DFT results

* vitreous La2O3, reaction La-O + NH3 → La-NH2 + H-O of one molecule with one La-O bond, one typical site with d(La–O) = 2.46 Å, CN(attacked La) = 7 O, CN(leaving O) = 4 La, ∠La–O–La = 104°, 106° and 135° to this bond: PBE0-D3(BJ) on r2SCAN+rVV10 geometries (remark: barely checked against measurements; a learned potential made the glass; other bonds change too; probably about 0.2 eV too low, to judge by coupled cluster on molecules; the search is unsure in glasses with a metal; the attacked bond doesn't fully break; includes a lasting rearrangement of the glass) transition-state energy relative to the gas-phase molecule and pristine glass 0.53 eV
* amorphous La2Si2O7, reaction La-O + NH3 → La-NH2 + H-O of one molecule with one La-O bond, at one 2.68 Å bond picked as typical, with the attacked La bonded to 7 O, and the leaving O to 1 Si and 3 La at angles of 88°, 102° and 105° to the bond: rev-vdW-DF2 on r2SCAN+rVV10 geometries (remark: barely checked against measurements; a learned potential made the glass; other bonds change too; probably about 0.2 eV too low, to judge by coupled cluster on molecules; the search is unsure in glasses with a metal; includes a lasting rearrangement of the glass; a higher saddle may lie on the way) transition-state energy relative to the gas-phase molecule and pristine glass 1.85 eV
* vitreous Zn2SiO4, reaction Zn-O + H2 → Zn-H + H-O of one molecule with one Zn-O bond, lowest-lying among such bonds considered: r2SCAN on r2SCAN+rVV10 geometries (remark: barely checked against measurements; a learned potential made the glass; probably about 0.2 eV too low, to judge by coupled cluster on molecules; the search is unsure in glasses with a metal; reducing the cations instead may be far more favourable; the attacked bond doesn't fully break; a higher saddle may lie on the way) transition-state energy relative to the gas-phase molecule and pristine glass 0.12 eV
* H-free amorphous silicon oxycarbide with 9 at.% C (Si42C10O64 model), reaction Si-O + HBr → Si-Br + H-O of one molecule with one Si-O bond, a single typical 1.63 Å bond between the attacked Si (bound to 4 O) and the leaving O (bound to 2 Si, bond angle 134°): PBE0-D3(BJ) on r2SCAN+rVV10 geometries (remark: barely checked against measurements; the glass is a bond-switching model; probably about 0.2 eV too low, to judge by coupled cluster on molecules; the attacked bond doesn't fully break) transition-state energy relative to the gas-phase molecule and pristine glass 1.87 eV, transition-state energy above the molecule's lowest state beside the bond 2.31 eV
* Si32P4O74 supercell representing PSG with Si/P = 8, reaction P=O + H2 → P(H)-OH of one molecule with one P=O bond, one typical site, bond length 1.45 Å, first shell of attacked P: O at 1.45, 1.55, 1.58, 1.58 Å, first shell of double-bonded O: 1 P: r2SCAN+rVV10 (remark: barely checked against measurements; the glass is a bond-switching model; probably about 0.2 eV too low, to judge by coupled cluster on molecules) transition-state energy relative to the gas-phase molecule and pristine glass 2.18 eV, transition-state energy above the molecule's lowest state beside the bond 2.32 eV
* Si27C18O45H54 model of porous organosilicate glass (SiCOH) with two methyls for every three silicon atoms, reaction Si-CH3 + CH3OH → Si-OCH3 + CH4 of one molecule with one Si-CH3 bond, single typical site: bond length 1.84 Å, Si under attack with 3 O and 1 C neighbors, departing C with 3 H and 1 Si neighbors and angles to the bond of 109°, 111° and 112°: PBE0-D3(BJ) on r2SCAN+rVV10 geometries (remark: barely checked against measurements; the glass is a bond-switching model; probably about 0.2 eV too low, to judge by coupled cluster on molecules) transition-state energy relative to the gas-phase molecule and pristine glass 1.78 eV, transition-state energy above the molecule's lowest state beside the bond 2.30 eV
* amorphous Si28B6P4O75 (BPSG, 3 B : 2 P : 14 Si), reaction Si-O + HCl → Si-Cl + H-O of one molecule with one Si-O bond, for cleavage of one 1.6 Å bond chosen for its low final-state energy, with attack on Si bound to 4 O and the leaving-group O joining 1 B and 1 Si at 140°: r2SCAN+rVV10 (remark: barely checked against measurements; the glass is a bond-switching model; probably about 0.2 eV too low, to judge by coupled cluster on molecules) transition-state energy relative to the gas-phase molecule and pristine glass 1.48 eV, transition-state energy above the molecule's lowest state beside the bond 1.90 eV
* SiO2 in a low-density amorphous state, reaction Si-O + H2 → Si-H + H-O of one molecule with one Si-O bond, a single typical 1.61 Å bond between the attacked Si (bound to 4 O) and the leaving O (bound to 2 Si, bond angle 146°): r2SCAN+rVV10 (remark: barely checked against measurements; the glass is a bond-switching model; probably about 0.2 eV too low, to judge by coupled cluster on molecules; the attacked bond doesn't fully break) transition-state energy relative to the gas-phase molecule and pristine glass 2.52 eV, transition-state energy above the molecule's lowest state beside the bond 2.62 eV
* vitreous HfSiO4, reaction Si-O + NH3 → Si-NH2 + H-O of one molecule with one Si-O bond, one typical scissile bond of 1.59 Å, first coordination shell of the attacked Si: 4 O, of the leaving O: 1 Si and 1 Hf subtending 157°: PBE0-D3(BJ) on r2SCAN+rVV10 geometries (remark: barely checked against measurements; a learned potential made the glass; probably about 0.2 eV too low, to judge by coupled cluster on molecules; the search is unsure in glasses with a metal; the attacked bond doesn't fully break; a higher saddle may lie on the way) transition-state energy relative to the gas-phase molecule and pristine glass 1.55 eV
* OSG network (SiCOH) of composition Si30C10O55H30 with a third as many CH3 groups as silicon atoms, reaction Si-CH3 + CH3OH → Si-OCH3 + CH4 of one molecule with one Si-CH3 bond, attack on Si bonded to 3 O and 1 C, cleaving one 1.83 Å bond to C that carries 3 H and 1 Si, at 110°, 111° and 112° to that bond, site chosen for low product energy: r2SCAN on r2SCAN+rVV10 geometries (remark: barely checked against measurements; the glass is a bond-switching model; probably about 0.2 eV too low, to judge by coupled cluster on molecules) transition-state energy relative to the gas-phase molecule and pristine glass 2.13 eV, transition-state energy above the molecule's lowest state beside the bond 2.29 eV
* vitreous GeSe2, reaction Se-Se + H2S → Se-SH + H-Se of one molecule with one Se-Se bond, mean from a sample of 3 typical bonds: PBE0-D3(BJ) on r2SCAN+rVV10 geometries (remark: barely checked against measurements; a learned potential made the glass; probably about 0.2 eV too low, to judge by coupled cluster on molecules; many such bonds gave no path; a higher saddle may lie on the way; at some sites a higher saddle may lie on the way) transition-state energy relative to the gas-phase molecule and pristine glass 1.51 eV, transition-state energy above the molecule's lowest state beside the bond 1.90 eV
* amorphous sp²-bonded BN, reaction B-N + H2S → B-SH + H-N of one molecule with one B-N bond, at one 1.46 Å bond picked as typical, with the attacked B bonded to 3 N, and the leaving N to 3 B at angles of 121° and 129° to the bond: r2SCAN on r2SCAN+rVV10 geometries (remark: barely checked against measurements; the glass is a bond-switching model; probably about 0.2 eV too low, to judge by coupled cluster on molecules) transition-state energy relative to the gas-phase molecule and pristine glass 1.71 eV, transition-state energy above the molecule's lowest state beside the bond 1.82 eV
* fluorosilicate glass (SiOF) with 7% F (modelled as Si36F8O68), reaction Si-O + HBr → Si-Br + H-O of one molecule with one Si-O bond, lowest found in a search over such bonds: PBE0-D3(BJ) on r2SCAN+rVV10 geometries (remark: barely checked against measurements; the glass is a bond-switching model; probably about 0.2 eV too low, to judge by coupled cluster on molecules) transition-state energy relative to the gas-phase molecule and pristine glass 0.99 eV
* vitreous Hf2Si2O5N2, reaction Si-O + HBr → Si-Br + H-O of one molecule with one Si-O bond, at one 1.6 Å bond picked for a low transition state and for a low product, with the attacked Si bonded to 3 O and 1 N, and the leaving O to 1 Si and 1 Hf at an angle of 137° to the bond: PBE0-D3(BJ) on r2SCAN+rVV10 geometries (remark: barely checked against measurements; a learned potential made the glass; probably about 0.2 eV too low, to judge by coupled cluster on molecules; the search is unsure in glasses with a metal; the highest of 2 saddles; the attacked bond doesn't fully break) transition-state energy relative to the gas-phase molecule and pristine glass 0.72 eV
* Ge(100)-(2×1), with one Br on each dimer atom, etch step (*Ge)2GeBr2 + Br(g) → (*Ge)GeBr3 + *Ge• (Br• breaking the Ge-Ge back bond; once the site has reacted with 1 Br2), 1.28 nm² cell: HSE06-D3(BJ)//r2SCAN+rVV10 with a ωB97M-V cluster correction (remark: r2SCAN+rVV10 missed its lab check on barriers; includes the strain of a crowded layer; its electronic state is in doubt; one ligand starts as a bridge to another atom; other bonds change too; semilocal DFT tends to lower or remove radicals' barriers; without the halogen atom's spin-orbit coupling) energy of the TS referenced to the separated reactants 0.30 eV
* amorphous GeSe, reaction Ge-Ge + NH3 → Ge-NH2 + H-Ge of one molecule with one Ge-Ge bond, at one 2.5 Å bond picked for a low transition state and for a low product, with the attacked Ge bonded to 3 Se and 1 Ge, and the leaving Ge to 4 Ge at angles of 82°, 107° and 112° to the bond: rev-vdW-DF2 on r2SCAN+rVV10 geometries (remark: barely checked against measurements; a learned potential made the glass; probably about 0.2 eV too low, to judge by coupled cluster on molecules) transition-state energy relative to the gas-phase molecule and pristine glass 1.17 eV, transition-state energy above the molecule's lowest state beside the bond 1.11 eV
* hydrogenated amorphous silicon carbonitride (SiCN:H) with 21% H (modelled as Si46N32C26H28), reaction Si-N + HCl → Si-Cl + H-N of one molecule with one Si-N bond, mean over 2 typical bonds: r2SCAN+rVV10 (remark: barely checked against measurements; the glass is a bond-switching model; this glass's gap and easiest reactions may be those of defects; probably about 0.2 eV too low, to judge by coupled cluster on molecules; many such bonds gave no path; the molecule may have easier ways to react; at some sites the attacked bond doesn't fully break) transition-state energy relative to the gas-phase molecule and pristine glass 0.78 eV, transition-state energy above the molecule's lowest state beside the bond 0.58 eV
* bare Ir(111), reaction Ru(EtCp)2 → Ru(EtCp)* + EtCp* (dissociative adsorption), 1.02 nm² cell: rev-vdW-DF2//r2SCAN+rVV10 (remark: r2SCAN+rVV10 missed its lab check on barriers; a higher saddle may lie on the way; crowded by its periodic images) apparent barrier referenced to separated reactants -0.51 eV, ΔE‡_rev 2.25 eV
* hydrogenated amorphous carbon (a-C:H) with 36% H (modelled as C96H54), reaction C=C + HBr → C(Br)-CH of one molecule with one C=C bond, at one 1.32 Å bond picked as typical, with the attacked C bonded to 3 C, and the double bond's other C to 3 C at angles of 116° and 126° to the bond: rev-vdW-DF2 on r2SCAN+rVV10 geometries (remark: barely checked against measurements; the glass is a bond-switching model; probably about 0.2 eV too low, to judge by coupled cluster on molecules) transition-state energy relative to the gas-phase molecule and pristine glass 1.86 eV
* vitreous Zr2Al2O7, reaction Al-O + H2 → Al-H + H-O of one molecule with one Al-O bond, for cleavage of one typical Al–O bond of length 1.83 Å, Al center bound to 5 O, departing O bound to 2 Al and 1 Zr, angles at O of 105° and 152° to the bond: r2SCAN on r2SCAN+rVV10 geometries (remark: barely checked against measurements; a learned potential made the glass; other bonds change too; probably about 0.2 eV too low, to judge by coupled cluster on molecules; the search is unsure in glasses with a metal) transition-state energy relative to the gas-phase molecule and pristine glass 2.20 eV, transition-state energy above the molecule's lowest state beside the bond 1.48 eV
* vitreous ZnSnO3, reaction Sn-O + H2 → Sn-H + H-O of one molecule with one Sn-O bond, for cleavage of one typical Sn–O bond of length 2 Å, Sn center bound to 5 O, departing O bound to 2 Sn and 1 Zn, angles at O of 126° and 132° to the bond: r2SCAN on r2SCAN+rVV10 geometries (remark: barely checked against measurements; a learned potential made the glass; probably about 0.2 eV too low, to judge by coupled cluster on molecules; the search is unsure in glasses with a metal; reducing the cations instead may be far more favourable; the attacked bond doesn't fully break) transition-state energy relative to the gas-phase molecule and pristine glass 1.63 eV, transition-state energy above the molecule's lowest state beside the bond 1.13 eV
* Si0.5Ge0.5(100)-(2×1), with one Cl on each dimer atom, etch step (*Si)SiCl3 + Cl(g) → *Si• + SiCl4(g) (Cl• breaking the last Si-Si back bond; once the site has reacted with 2 Cl2), at a site where one Si atom starts bonded to Cl at 2.05, Cl at 2.06, Cl at 2.06, Si at 2.46 Å, 1.22 nm² cell: RPBE//r2SCAN+rVV10 (remark: r2SCAN+rVV10 missed its lab check on barriers; includes the strain of a crowded layer; one random arrangement of the alloy; semilocal DFT tends to lower or remove radicals' barriers; without the halogen atom's spin-orbit coupling) energy of the TS referenced to the separated reactants 0.31 eV
* vitreous SrTiO3, reaction Ti-O + H2 → Ti-H + H-O of one molecule with one Ti-O bond, mean from a sample of 3 typical bonds: PBE0-D3(BJ) on r2SCAN+rVV10 geometries (remark: barely checked against measurements; a learned potential made the glass; probably about 0.2 eV too low, to judge by coupled cluster on molecules; the search is unsure in glasses with a metal; reducing the cations instead may be far more favourable; at some sites the attacked bond doesn't fully break) transition-state energy relative to the gas-phase molecule and pristine glass 1.66 eV
* amorphous WO3, reaction W-O + H2S → W-SH + H-O of one molecule with one W-O bond, at one 1.7 Å bond picked for a low product, with the attacked W bonded to 4 O, and the leaving O to 1 W: PBE0-D3(BJ) on r2SCAN+rVV10 geometries (remark: barely checked against measurements; a learned potential made the glass; its cells are open ones, with large voids; probably about 0.2 eV too low, to judge by coupled cluster on molecules; the search is unsure in glasses with a metal; the attacked bond doesn't fully break) transition-state energy relative to the gas-phase molecule and pristine glass 0.49 eV